Simulation summary

r2SCAN+rVV10 predicts that the added Zn atom (originally bonded to 5 F) carrying 2 HCOO (the surface has 2 F fewer) on ZnF₂(110) carrying one additional ZnF₂ formula unit (1.65 nm² surface cell) has a QTAIM charge of the Zn atom of 1.45 e, a combined Bader charge of the ligands of -1.32 e, an outward relaxation of the Zn atom of 0.30 Å, a smallest bond length linking the zinc atom to the surface of 1.93 Å and a N_b(Zn–surface), remaining of 3.